Simulation summary

strontium gold lithium silicide (SrAuLiSi2) (I-4m2, tetragonal); TM; enthalpy of formation -0.49 eV per atom
C3H12GaN (R3m, rhombohedral); vdW-DF2; enthalpy of formation -0.12 eV per atom
potassium thallium iodide (KTlI2) (R3m, rhombohedral); r2SCAN+SOC; enthalpy of formation -1.27 eV per atom
VMnZn intermetallic (I4mm, tetragonal); RPA@r2SCAN; enthalpy of formation -0.07 eV per atom
titanium tungsten indium carbide (TiWInC) (P6_3mc, hexagonal); LAK; enthalpy of formation -0.31 eV per atom
SrMg2Sn2 intermetallic (I4/mmm, tetragonal); WC (remark: doubtful: it includes the strain energy of another functional's geometry); enthalpy of formation -0.48 eV per atom
TiCuAl4 intermetallic (I4/mmm, tetragonal); DFT-HSE06 (remark: doubtful: it includes the strain energy of another functional's geometry); enthalpy of formation -0.02 eV per atom
tin mercury selenide (SnHgSe2) (Pmmn, orthorhombic); r2SCAN+rVV10; enthalpy of formation -0.20 eV per atom
Al7P2Bi3Sb2 (R3m, rhombohedral); AM05 (remark: doubtful: it includes the strain energy of another functional's geometry); enthalpy of formation -0.03 eV per atom
Tl2Ga2AlSb5 (R3m); DFT-r2SCAN; enthalpy of formation -0.08 eV per atom
Sc2RuNi intermetallic (Fm-3m, cubic); DFT-PBEsol; enthalpy of formation -0.55 eV per atom
InGa2 intermetallic (Fd-3m, cubic); DFT-PBEsol; enthalpy of formation 0.05 eV per atom
AgGa5S4Se4 (P-42m, tetragonal); DFT-HSE06; enthalpy of formation -0.70 eV per atom
In3Ga3SSe5 (Cm, monoclinic); rVV10; enthalpy of formation -0.53 eV per atom
Mg2Pb3S3Se2 (R-3m, rhombohedral); DFT-r2SCAN; enthalpy of formation -0.99 eV per atom
MgZr3 intermetallic (Pmm2, orthorhombic); PET-OMat-S (machine-learned potential); enthalpy of formation 0.07 eV per atom